Within rev-vdW-DF2, H atom transfer from adsorbed AlH2Cl to the Al-terminated Al3Ta(110) surface, leaving AlHCl* is found to have an Al-H bond length in the transition state (breaking bond) of 2.53 Å, a modulus of the imaginary harmonic frequency of the transition structure on a rigid slab of 377 cm⁻¹, a net adsorbate charge at the transition state from Bader analysis of -1.04 e and a zero-point energy correction to the forward activation energy of -0.09 eV.

Within rev-vdW-DF2, the reaction AlH2(Me-amd)* → AlH(Me-amd)* + H* on Al/Ir-terminated IrAl(110) (Me-amd: N,N'-dimethylacetamidinate) is found to have an Al-H bond length in the transition state (breaking bond) of 2.81 Å, a modulus of the imaginary harmonic frequency of the transition structure on a rigid slab of 411 cm⁻¹, a net adsorbate charge at the transition state from Bader analysis of 0.96 e and a zero-point energy correction to the forward activation energy of -0.06 eV.

Within rev-vdW-DF2, the reaction AlH(dmap)* → Al(dmap)* + H* on Al-terminated θ-CuAl2(001) (dmap: 1-dimethylamino-2-propoxide) (remark: the saddle has no imaginary mode on a rigid slab; the surface itself rearranges) is found to have an Al-H bond length in the transition state (breaking bond) of 3.08 Å and a zero-point energy correction to the forward activation energy of -0.04 eV.

the loss of one H atom from adsorbed AlH2(CH2CHCH2) to the Al/Rh-terminated RhAl(110) surface, leaving AlH(CH2CHCH2)* and H* was studied in rev-vdW-DF2, where its Al-H bond length in the transition state (breaking bond) equals 2.46 Å, its modulus of the imaginary harmonic frequency of the transition structure on a rigid slab equals 284 cm⁻¹, its net adsorbate charge at the transition state from Bader analysis equals 0.68 e and its zero-point energy correction to the forward activation energy equals -0.03 eV.

*AlH2F → *AlHF + *H over Mo(110) was studied in rev-vdW-DF2, where its Al-H bond length in the transition state (breaking bond) equals 1.90 Å, its modulus of the imaginary harmonic frequency of the transition structure on a rigid slab equals 96 cm⁻¹, its net adsorbate charge at the transition state from Bader analysis equals -0.28 e and its zero-point energy correction to the forward activation energy equals -0.03 eV.

Within rev-vdW-DF2, the reaction AlH3* → AlH2* + H* on Al-terminated RuAl(100) is found to have an Al-H bond length in the transition state (breaking bond) of 3.27 Å, a modulus of the imaginary harmonic frequency of the transition structure on a rigid slab of 335 cm⁻¹, a net adsorbate charge at the transition state from Bader analysis of -1.53 e and a zero-point energy correction to the forward activation energy of -0.08 eV.

the loss of one H atom from adsorbed AlH2I to the Al/Ni-terminated NiAl(110) surface, leaving AlHI* and H* was studied in rev-vdW-DF2, where its Al-H bond length in the transition state (breaking bond) equals 2.24 Å, its modulus of the imaginary harmonic frequency of the transition structure on a rigid slab equals 263 cm⁻¹, its net adsorbate charge at the transition state from Bader analysis equals 0.18 e and its zero-point energy correction to the forward activation energy equals -0.07 eV.

Within rev-vdW-DF2, the reaction AlH(CH3)2Br* → Al(CH3)2Br* + H* on Al-terminated Al3Ti(110) is found to have an Al-H bond length in the transition state (breaking bond) of 2.04 Å, a modulus of the imaginary harmonic frequency of the transition structure on a rigid slab of 151 cm⁻¹, a net adsorbate charge at the transition state from Bader analysis of -1.62 e and a zero-point energy correction to the forward activation energy of -0.03 eV.